At the r²SCAN + harmonic transition-state theory level, S_i migration in TiSi2 (Cmcm, orthorhombic) (migration through the Si site with S kicking out its occupant, in the [001] direction of maximum diffusivity, H2S/H2 atmosphere at 1 bar per gas, extrapolated from infinite dilution without compound formation) (remark: not checked against measurements; an unconverged hop may be higher) shows a common logarithm of the permeability coefficient in atoms per metre per second at 100 °C of -60.3, a common logarithm of the permeability coefficient in atoms per metre per second at 400 °C of -24.6 and a common logarithm of the permeability coefficient in atoms per metre per second at 800 °C of -8.0. At the r²SCAN molecular dynamics level, one impact of a neutral 5 eV Cl atom on bare (0001) face of Ru (normally incident on a substrate at 0 K, aimed 0.1 Å off the outermost ruthenium atom, along a line 0.10 Å from top-layer ruthenium and 1.48 Å from ruthenium 2.0 Å beneath the top, depths from the outermost substrate atom, negative on the vacuum side) (remark: one trajectory, not a mean) shows a projectile depth at 75.5 fs of -2.93 Å, a projectile depth at 101.3 fs of -3.51 Å, a projectile depth at 181.7 fs of -4.22 Å, a projectile depth at 262.1 fs of -3.58 Å, a projectile depth at 334.1 fs of -1.96 Å and a projectile depth at 392.2 fs of -2.41 Å. At the HISS level, the P_Si defect near the interface of a HfO2/SiO2 stack on Si-strained Si0.75Ge0.25(001) (Si0.75Ge0.25 side, 2.1 Å from interface 1, i.e. the upper (001) face of Si0.75Ge0.25 meeting SiO2) (remark: one site in one model; one charge is only metastable; includes a wider rearrangement of the stack; the same calculation in HSE06 missed its lab check) shows a (0/-1) charge transition level above the VBM of Si0.75Ge0.25 of 1.33 eV. According to DD-PBE0 on HSE06 geometries, Al on Zr's site next to N on O's site in monoclinic ZrO2 (P21/c) (charge +1, spin 1/2, on the O site with 3 Zr at a mean 2.09 Å, about C1 symmetry, nucleus: O with 3 Zr at 2.11 to 2.23 Å and 1 Al at 2.41 Å, 2.7 Å from the atom with the most spin) (remark: this charge is never the stable one) has an isotropic hyperfine parameter a for ¹⁷O of -6.54 MHz, a uniaxial hyperfine constant b of the oxygen-17 nucleus (A∥ = a + 2b) of -3.93 MHz, a ¹⁷O quadrupole coupling constant of -0.45 MHz and a Voronoi spin population of the atom of 0.022 electrons. At the PBE0-D3(BJ)//ωB97X-D3(BJ) level, the gas-phase oxidative addition Ir(EtCp)(CO) + CH3CH2I → Ir(C2H5)(EtCp)I(CO) (remark: the same calculation in ωB97M-V missed its lab check on activation energies; strong spin-orbit coupling is left out; backside and radical paths weren't searched) shows an activation enthalpy at 298 K relative to the separated reactants on the singlet surface of -43.0 kJ/mol. According to r²SCAN with semicore states, a Zn atom (bonded to 4 O at 1.94 to 1.99 Å) (the lower in coupling of 2 such) in amorphous In-Ga-Zn oxide (In:Ga:Zn = 5:1:6) (defect-free, quenched sample 7) (remark: such values missed their lab check; a learned potential made the glass) has a ⁶⁷Zn C_Q of 13.4 MHz. According to r²SCAN ΔSCF on r²SCAN+rVV10 geometries, an F atom (bonded to Ga of the surface) of the adsorbed product of the step WF6 → WF5* + F* on pristine GaN (10-10) facet (at a coverage of 1.01/nm²) (remark: its lab check passed, but had no case like this; the product may have lower forms) has a binding energy Eb of the fluorine 1s level with respect to the vacuum level of the surface without adsorbates (calibrated to one measured line) of 688.80 eV. At the r²SCAN+rVV10 level, the reaction O-Zr(NMe2)3* + N2H4 → O-Zr(NMe2)2(NHNH2)* + HNMe2 (co-reactant's ligand exchange; following O-H* + Zr(NMe2)4 → O-Zr(NMe2)3* + HNMe2; the grafted Zr is bonded to one O and one OH of the surface) on α-cristobalite SiO2(101) with 4.9 single silanols per nm² (1.63 nm² cell) (remark: this method missed its lab check on barriers; a barrierless path may exist; the starting surface has a lower form) shows an Ea (from the adsorbed state) of 0.69 eV and a saddle-point energy relative to the reactant asymptote of -0.29 eV. At the HSE06 on r²SCAN geometries level, N-substituted ZnSe (F-43m, 3.12% N occupancy on the Se site, 6.9×10²⁰ cm⁻³) (periodically repeated neutral dopants, lattice constants fixed at the undoped r2SCAN values, no SOC) (remark: not checked against measurements) shows a scattering potential of the dopant for valence band holes (product of cell volume and r.m.s. matrix element, wave vector change 0.55 Å⁻¹, 0.19 eV from the band edge) of 46 eV Å³. At the harmonic transition-state theory on optB88-vdW//rev-vdW-DF2 level, the reaction Co(tmeda)Cl2* → Co(CH3N(CH3)CH2CHN(CH3)CH3)Cl2* + H* on Si-terminated CoSi2(111) precovered with 8.1 Cl per nm² (1.49 nm² cell, tmeda: tetramethylethylenediamine) (remark: the same calculation in rev-vdW-DF2 missed its lab check on clean surfaces' barriers; the surface itself rearranges; the barrier may be far too high, as the path may not begin at the reactant's lowest pose; may be too fast, as any rise to the separated fragments isn't counted) shows a log10(kf/s⁻¹) at 200 °C of -10.6, a log10(kf/s⁻¹) at 300 °C of -6.5 and a log10(kf/s⁻¹) at 400 °C of -3.6. At the one-shot HSE06 on r²SCAN+rVV10 orbitals and geometries level, a free-standing (111) film of 6 cation layers cut from polar orthorhombic (Pca21) HfO2 (polar axis c, with 1 × (OH⁻ added on the positive face and H⁺ added on the negative face), doped with 1 Si for Hf per 45 Å² cell, dopants in the outermost cation layer at the polarization's negative face) (remark: not checked against measurements; includes a lasting rearrangement of the host) shows a reaction energy for Si doping from alpha-cristobalite, expelling monoclinic-phase HfO2 of 0.991 eV per Si. At the DD-RSH-CAM level, interstitial Cl in Al8SbAs7 (F-43m) (an ordered alloy) shows a nearest-neighbor Cl-Al distance (charge state +1) of 2.20 Å and a nearest-neighbor Cl-Al distance (charge state -1) of 2.44 Å. According to HISS, an O vacancy with added H near the interface of amorphous Al2O3 on amorphous SiO2 (1.2 Å into the amorphous Al2O3 from interface 2) (remark: one site in one model; a lower structure may be missing; the passivant doesn't stay bonded at the defect; includes a wider rearrangement of the stack; an unsure charge correction; not checked against measurements) has a binding energy with respect to atomic H (positive = exothermic binding) at EF = EV of amorphous Al2O3 of 5.23 eV. According to HSE06 on r²SCAN geometries, an O atom (bonded to 1 In and 3 Zn; 2.87 Å from the defect) at two interstitial H from a split H2 (charge 0; as one H on metal and a hydroxyl; the metals nearest to either H are Zn at 1.7 Å, Zn at 1.7 Å, Zn at 2.3 Å, Zn at 2.4 Å and Zn at 2.6 Å) in a-In-Zn-O (cation ratio In:Zn = 1:5) (remark: such values missed their lab check; a learned potential made the glass) has an oxygen-17 quadrupolar coupling C_Q of 2.24 MHz. According to LAK on r²SCAN geometries, an O atom (bonded to 2 In and 2 Ga at 1.94 to 2.46 Å) in amorphous In-Ga-Zn oxide (In:Ga:Zn = 3:2:1) (defect-free, quenched sample 3) (remark: such values missed their lab check; a learned potential made the glass) has an oxygen-17 quadrupolar coupling C_Q of 4.71 MHz. At the harmonic transition-state theory on RPBE//rev-vdW-DF2 level, the reaction Ni(CH2CHCH2)(Cp)* → Ni(cyclo[CCHCHCHCH])(CH2CHCH2)* + H* on Al/Ni-terminated NiAl(110) precovered with 3.0 (Cp) per nm² (1.64 nm² cell) (remark: may be too fast, as any rise to the separated fragments isn't counted) shows a decadic logarithm of the reactive sticking coefficient at 300 °C in the absence of blocking by the layer of -30.2. At the r2SCAN level, an O atom (bonded to 1 In and 2 Ga; 3.34 Å from the defect) at interstitial H (charge +1; as a hydroxyl; nearest metals Ga at 2.3 Å, In at 2.6 Å, Ga at 2.7 Å, In at 2.9 Å and In at 2.9 Å) in a-In-Ga-O (cation ratio In:Ga = 1:5) (remark: not checked against measurements; a learned potential made the glass; without the cell's charged background, about 0.2 eV higher per unit of positive charge; with the core hole its sign may differ) shows an initial-state ΔBE(O 1s) vs. the O mean in the defect-free film of 0.09 eV and an O 1s BE shift (initial state only, same atom, defective minus pristine) of 0.10 eV. At the PBEsol ΔSCF on HSE06 geometries level, a Si atom (bonded to 1 H at 1.47 Å, 1 N at 1.71 Å and 2 Si at 2.33 to 2.35 Å; bonded to the added H; 1.2 Å into the Si from the interface) at interstitial H (charge 0; spin moment 1 μB; at the interface) in a stack of Si4O5N2 on (001) silicon (remark: atoms' shifts narrowly missed their lab check; one small model of the interface; atoms move off their sites; the frozen core made Si's shifts 12% too large in test molecules) shows a Si 2p binding-energy shift excluding final-state screening, vs. the same atom with no defect of -0.90 eV and a final-state component of the Si 2p CLS vs. the same atom in the defect-free cell of -0.01 eV. At the HSE06 on r²SCAN geometries level, an In atom (bonded to 6 O; 3.81 Å from the defect) at interstitial H (charge -1; as H on metal; nearest metals Zn at 1.8 Å, In at 1.9 Å, In at 2.9 Å, In at 3.3 Å and In at 3.4 Å) in non-crystalline In–Ga–Zn oxide with [In]:[Ga]:[Zn] = 10:1:1 (remark: such values missed their lab check, which had only other elements; a learned potential made the glass; the structure isn't a minimum in HSE06; usually not the lowest form at this charge) shows a ¹¹⁵In quadrupole coupling C_Q (eQV_zz/h) of 241 MHz. At the LAK on r²SCAN geometries level, an O atom (bonded to 4 In at 2.05 to 2.51 Å) in a-In-Ga-O (cation ratio In:Ga = 3:1) (pristine structure from quench run 7) (remark: such values missed their lab check; a learned potential made the glass) shows an oxygen-17 quadrupolar coupling C_Q of -1.49 MHz. At the r2SCAN level, the Ti_Co + C_i defect complex in Co (Fm-3m, cubic) (separated by 3.05 Å, 3 host atoms adjacent to both, 6 Co around C, 108-site supercell) (remark: not checked against measurements; r2SCAN overstates cobalt's moment) shows a pair binding energy (positive when binding is favorable) of 0.195 eV. According to RPBE//rev-vdW-DF2, SiH(CH3)3 adsorbed on Mo(110) precovered with 2.3 acac per nm² (1.75 nm² cell, acac: acetylacetonate) (remark: the same calculation in rev-vdW-DF2 missed its lab check on clean surfaces; the layer has a lower arrangement that the search missed) has a binding energy to the surface (negative if bound) of 0.31 eV. According to r²SCAN+rVV10, the reaction O-H* + WF6 → O-WF5* + HF (first ligand exchange) on TiN(111) terminated by a full O layer occupying the next N lattice sites, with one O in three bearing H (surface supercell of 0.93 nm²) has a product-state bond length of the newly formed W–O bond of 2.03 Å. According to r2SCAN, C on Ga's site with added H near the interface of Al2O3 on cation-terminated In0.5Ga0.5As(001) (In0.5Ga0.5As side, 2.9 Å from interface 1, i.e. the upper (001) face of In0.5Ga0.5As with cation termination meeting Al2O3) (remark: one site in one model; the defect moves or rebonds away from this site; not checked against measurements) has an energy released on binding a free H atom, with the defect in charge state +2 both before and after of 3.47 eV. According to r²SCAN+rVV10, zinc blende GaN with Be on 25% of the cation sites and Zr on 25% of the cation sites (stress-free, one quasi-random Ga24Be12Zr12N48 cell) has a crystal volume per cation-sublattice site of 22.71 Å3. At the r²SCAN+rVV10 level, a shorted capacitor of polar (Pca21) ZrO2 (001) between Cr(110) electrodes (8 cation planes thick, bcc Cr strained to fit the film, abrupt single-domain model, polarization counted from cubic fluorite, planes counted from the interface that the polarization points away from) (remark: not checked against measurements) shows an out-of-plane polar cation–anion displacement in cation layer 2 of 0.26 Å, an out-of-plane polar cation–anion displacement in cation layer 3 of 0.27 Å, an out-of-plane polar cation–anion displacement in cation layer 4 of 0.28 Å, an out-of-plane polar cation–anion displacement in cation layer 5 of 0.28 Å, an out-of-plane polar cation–anion displacement in cation layer 6 of 0.28 Å and an out-of-plane polar cation–anion displacement in cation layer 7 of 0.28 Å. According to DD-PBE0 on HSE06 geometries, H_i–O_P in zinc-blende InP (charge +1, spin 1/2, about C3v symmetry, nucleus: In with 1 H at 2.42 Å and 3 P at 2.54 Å, 2.42 Å from the atom with the most spin) (remark: this charge is never the stable one; the isotropic part lacks core polarization) has an indium-115 isotropic HFC constant of 1047 MHz and a ¹¹⁵In dipolar hyperfine coupling T (A∥ = A_iso + 2T) of 120 MHz. At the RPBE on r²SCAN geometries level, Rh diffusion by exchange with a vacancy in Ru2Al3 (I4/mmm, tetragonal) (Ru-site substitutional–vacancy pair, vacancy also on the Ru site) (remark: not checked against measurements; an upper bound; activation energies built on it missed their lab check) shows an Em in the (001) plane of 2.99 eV, an upper limit on the migration energy for diffusion in all three dimensions of 6.24 eV and a highest transition-state energy among the impurity hops, referenced to the ground-state impurity–vacancy complex of 2.74 eV. According to HISS, interstitial O in amorphous In-Ga-Zn oxide (In:Ga:Zn = 3:1:2) (remark: a learned potential made the glass; not checked against measurements; it may sooner change its charge at some sites; a lower hop is often missed; the sites that gave a value needn't be typical) has a standard deviation over sites of the lowest single-hop barrier (charge -2, the spare oxide ion moves on) of 0.45 eV. At the r²SCAN on HSE06 geometries level, Mn_Si in zinc-blende Si0.5Ge0.5 (an ordered alloy, charge +1, spin 1, about Td symmetry, nucleus: Si with 4 Ge at 2.39 to 2.41 Å, 3.94 Å from the atom with the most spin, mean of 12 alike) (remark: may be spin-contaminated) shows a Voronoi spin population of the atom of -0.015 electrons. According to r²SCAN molecular dynamics, one impact of a neutral 50 eV Ar atom on bare Cu(111) (incident at 55° from the normal, on a line that passes 1.26 Å from Cu at the top and 0.38 Å from Cu at the top, slab at 0 K, depths below the host's highest atom, negative above it) (remark: one trajectory, not a mean) has a total kinetic energy of the slab atoms after 26.1 fs of 0.16 eV, a total kinetic energy of the slab atoms after 30.7 fs of 2.43 eV, a total kinetic energy of the slab atoms after 41.4 fs of 7.36 eV, a total kinetic energy of the slab atoms after 56.2 fs of 9.48 eV, a total kinetic energy of the slab atoms after 71.5 fs of 8.91 eV and a total kinetic energy of the slab atoms after 86.8 fs of 5.63 eV. According to binary-encounter-Bethe (BEB) theory on G0W0 levels//ωB97X-D3(BJ), gaseous SiCl2(NMe2)2 (name: dichlorobis(dimethylamino)silane) (remark: not checked against measurements) has an electron-impact ionization rate constant (Maxwellian EEDF, Te = 2 eV) of 6.1e-16 m³/s, an electron-impact ionization rate constant (Maxwellian EEDF, Te = 3 eV) of 5e-15 m³/s, an electron-impact ionization rate constant (Maxwellian EEDF, Te = 5 eV) of 3.4e-14 m³/s and an electron-impact ionization rate constant (Maxwellian EEDF, Te = 10 eV) of 1.8e-13 m³/s.